* Mg2Sc3MnS8 (space group #166), neutral interstitial Cu atom (Cu_i), 28-atom cell: PBEsol+DMFT max. long-lived d moment (PM state) 4.261 Bohr magnetons, max. instantaneous d moment 4.337 Bohr magnetons
* GeS2 (germanium disulphide) (space group #43), (100) face, 6.4 Å film: N12-SX calculated smallest valence-to-conduction band gap at the same k-point 2.256 eV
* La2Pd2Ge (space group #127), (100) face, 11.3 Å film: r²SCAN electron work function 2.7 eV
* Mn2PdAu3 (space group #65), neutral vacant Au site (Vac_Au) (next to 4 Au, 6 Mn and 2 Pd), 36-atom cell, from the pure elements: GGA-PBEsol E_f 1.5 eV